Crystal & Case & Functional & Remark & Core-level Hf 4f7/2 binding energy (from the vacuum level of the adsorbate-free surface, calibrated to one measured line) [eV] \\
\hline
hydroxylated monoclinic HfO2(-111), with 2.3 terminal OH and 2.3 bridging OH per nm² & surface Hf atom (bonded to 6 O, and to Cl of the adsorbate; 1.9 Å below the adsorbate-free surface's top heavy atom; one of 2 alike) beside the adsorbed product of the step O-H* + Si2Cl6 → O-Si(SiCl3)Cl2* + HCl (SiCl3 = trichlorosilyl), coverage 0.76 per nm² & r2SCAN ΔSCF on r2SCAN+rVV10 geometries & its lab check passed, but had no case like this; its calibration, in a metal, may not carry over; the product may have lower forms; less sure, as electrons probably drifted into a level that the hole pulls down; less sure for a transition metal in a compound & 21.51 \\